First-principles data

HSE run on SnMgSb₂ (R3m), lattice parameters set to MgSnBi₂ values finished: computed energy gap = 0.00 eV
GGA-PBE run on CeO (Fm-3m) (remark: doubtful) finished: electronic density of states near the Fermi level (within about 0.2 eV) = 2.519 states/eV per atom
GGA-PBEsol run on BiScO₂Te (I4mm), under biaxial strain of -3% in the (110) plane, other dimensions fixed finished: computed min. direct gap = 1.749 eV
MS2 run on Pt3Fe (Pm-3m), on the lattice of Ni3Fe finished: magnetization M = 0.93 Bohr magnetons per atom; vs experimental value: unstrained Pt3Fe (disordered, Fm-3m): saturation moment per atom 1 μB (disordered by plastic deformation, 24.9 at.% Fe)
GGA-PBEsol run on SnPbS₂, sheet, -0.75% equibiaxial in-plane strain finished: computed min. direct gap = 1.420 eV
r²SCAN run on aluminium antimonide (AlSb) (F-43m), +1% [111] uniaxial strain, lateral dimensions fixed (remark: doubtful: the k-points may have missed a band edge, or a crossing of bands) finished: electron effective mass m* = 0.34 m0; vs experimental value: unstrained AlSb (zincblende, F-43m): electron mass 0.39 m_e
GGA-PBEsol run on Ti7NiSi8 (Pm), -1.5% biaxial strain in the (001) plane finished: electronic density of states near the Fermi level (within about 0.4 eV) = 0.542 states/eV per atom, energy difference ΔE with respect to the unstrained lattice = 6.181 meV/atom, average in-plane normal stress (+ tensile, − compressive) = -4.352 GPa
DFT-LDA run on ordered Zr₀.₂Ti₀.₈N (R-3m) (remark: doubtful: it includes the strain energy of another functional's geometry) finished: formation energy = -2.14 eV/atom
PET-MAD-S 1.6 (machine-learned potential) run on Pd3As (I-4), -1% biaxial strain in the (001) plane finished: V/N = 15.2 Å^3/atom
GGA-PBEsol run on Ru2AuGa (P4/mmm) finished: electronic density of states near the Fermi level (within about 0.2 eV) = 1.206 states/eV per atom, Fermi velocity averaged over the Fermi surface = 3.296 10⁵ m/s
r²SCAN run on Sn₃ZrS₈, sheet, +1.2% equibiaxial in-plane strain finished: computed energy gap = 1.15 eV
GGA-PBEsol run on ordered Hf₀.₂₅Zr₀.₇₅O₂ (Pm), ε_biax = +2.4% in the (001) plane finished: V/N = 12.0 Å^3/atom
GGA-PBEsol run on Al₄GaInN₆ (P3m1) finished: electron effective mass m* = 0.30 m0
GGA-PBE run on NiCo₃Si₈ (I4/mmm), ε_biax = +1.5% in the (001) plane finished: V/N = 13.1 Å^3/atom
DFT-LDA run on Ge₂Ga₂Te₅ (P-3m1), ε_biax = -0.8% in the (0001) plane (remark: doubtful) finished: electronic density of states near the Fermi level (within about 0.2 eV) = 0.402 states/eV per atom
GGA-PBEsol run on BiSbS₃, sheet (remark: doubtful) finished: directional harmonic mean hole mass ⟨1/mh*⟩⁻¹ = 1.452 m0